How well do first-principles methods describe colquiriite LiCaAlF6?

Lattice constant a: lab: 4.996 Å (LiCaAlF6 type); 5 Å (single crystal); 5.02 Å (colquiriite) | calculated: hybrid DFT (HSE06) 5.018 Å; DFT-PBEsol 5.003 Å; revPBE 5.156 Å; optB88-vdW 5.026 Å; optB86b-vdW 5.025 Å; LAK 4.984 Å; DFT (r2SCAN) 4.984 Å; DFT (LDA) 4.9 Å; vdW-DF-cx 5.039 Å; PBE0 5.016 Å; B3LYP 5.039 Å; DFT-PBE 5.077 Å; BLYP 5.105 Å; r²SCAN+D4 4.974 Å
Lattice constant c: lab: 9.643 Å | calculated: hybrid DFT (HSE06) 9.689 Å; DFT (r2SCAN) 9.651 Å; DFT-PBE 9.759 Å; rVV10 9.66 Å; PBE+D3 9.667 Å; PBE0 9.687 Å; RPBE 9.905 Å; DFT (LDA) 9.482 Å; r²SCAN0 9.633 Å; BLYP 9.809 Å; DFT-PBEsol 9.634 Å; rev-vdW-DF2 9.648 Å; r²SCAN+D3 9.614 Å; optB86b-vdW 9.635 Å
Density: lab: 2.99 g/cm³ (trigonal, 300 K); 2.95 g/cm³ (colquiriite, calculated from X-ray cell); 2.94 g/cm³ (colquiriite, measured specific gravity) | calculated: DFT-PBEsol 2.989 g/cm³; DFT-PBE 2.87 g/cm³; PBE0 2.96 g/cm³; hybrid DFT (HSE06) 2.96 g/cm³; DFT (r2SCAN) 3 g/cm³; r²SCAN+rVV10 3.04 g/cm³
Young's modulus: lab: 96 GPa (trigonal, 300 K); 110 GPa (single crystal) | calculated: r²SCAN0 104 GPa; DFT-PBEsol 94.3 GPa; vdW-DF3-opt2 97.9 GPa; PBE0 96.8 GPa; revPBE 83 GPa; hybrid DFT (HSE06) 96.7 GPa; r²SCAN+rVV10 102 GPa; MS2 98.2 GPa; optB86b-vdW 97.2 GPa; DFT (LDA) 104 GPa; r²SCANh 101 GPa; DFT (r2SCAN) 100 GPa; B3LYP 95.5 GPa; DFT-PBE 89.8 GPa
Lattice thermal conductivity at 300 K: lab: 5.5 W/(m K) (thermal conductivity, single crystal) | calculated: Boltzmann equation in r²SCAN 4.6 W/(m K); DFT (r2SCAN) 4.6 W/(m K)
Thermal expansion at 300 K: lab: 3.6 10⁻⁶/K (trigonal, single crystal, along c); 22 10⁻⁶/K (trigonal, single crystal, along a) | calculated: r²SCAN, quasi-harmonic to first order 12.5 10⁻⁶/K; DFT (r2SCAN) 13.1 10⁻⁶/K